Calculated properties

r²SCAN+rVV10 predicts that Cu₈Cd₄Sn₃RuTe₈Se₈ in Imm2 has a net magnetization of 0.00 Bohr magnetons per atom.
r²SCAN+rVV10 predicts that TaNb₃V₄O₂₀ in Pm has a net magnetization of 0.00 Bohr magnetons per atom.
HSE06 gives CaY2Te4 in P2/m a net magnetization of 0.00 Bohr magnetons per atom.
r2SCAN predicts that Fe5AlSi4 in P212121 has a net magnetization of 0.64 Bohr magnetons per atom.
r2SCAN predicts that CeThCN in R3m (remark: the magnetic order is undecided) has a net magnetization of 0.00 Bohr magnetons per atom.
r2SCAN predicts that Sr₄Os₆O₁₉ in I23 has a net magnetization of 0.00 Bohr magnetons per atom.
LDA predicts that Ti2InN in P63/mmc has a net magnetization of 0.00 Bohr magnetons per atom.
HSE06 gives Ca₇SnGe₁₆O₄₀ in C2 a net magnetization of 0.00 Bohr magnetons per atom.
r2SCAN predicts that Ba₃Bi₂TeO₉ in P-3c1 has a net magnetization of 0.00 Bohr magnetons per atom.
r2SCAN predicts that TiGa in Pnma has a net magnetization of 0.00 Bohr magnetons per atom.
r2SCAN predicts that CaNi₅Si₃ in Cmcm has a net magnetization of 0.00 Bohr magnetons per atom.
r2SCAN gives LiCoN in Pnma a net magnetization of 0.00 Bohr magnetons per atom.
r²SCAN+rVV10 predicts that Pt₃Se₄ in R-3m has a net magnetization of 0.00 Bohr magnetons per atom.
rev-vdW-DF2 predicts that Ca₂Cu in Pnma has a net magnetization of 0.00 Bohr magnetons per atom.
r²SCAN+rVV10 predicts that L21 Co₂ZnGe has a net magnetization of 0.00 Bohr magnetons per atom.
r2SCAN gives CuAgZn2 in P4/mmm a net magnetization of 0.00 Bohr magnetons per atom.
r2SCAN predicts that Pt₇Sn₈MoS₈ in P1 has a net magnetization of 0.00 Bohr magnetons per atom.
r2SCAN gives Sr₄V₄O₁₁ in R-3m (remark: the magnetic order is undecided) a net magnetization of 0.00 Bohr magnetons per atom.
r2SCAN gives Cu₆NbO₈ in I422 a net magnetization of 0.00 Bohr magnetons per atom.
r2SCAN gives LuFeAl in Amm2 a net magnetization of 0.24 Bohr magnetons per atom. Measurements on LuFeAl (MgZn2 type, P63/mmc) find a saturation moment per atom of 0.033 μB.
r2SCAN gives Hf₂SnN MAX phase a net magnetization of 0.00 Bohr magnetons per atom.
r2SCAN gives GdRuO4 in C2/c a net magnetization of 0.00 Bohr magnetons per atom.
r2SCAN predicts that HfCoGe in Pnma has a net magnetization of 0.31 Bohr magnetons per atom.
r²SCAN+rVV10 gives LaMg2Sb2 in P-3m1 a net magnetization of 0.00 Bohr magnetons per atom.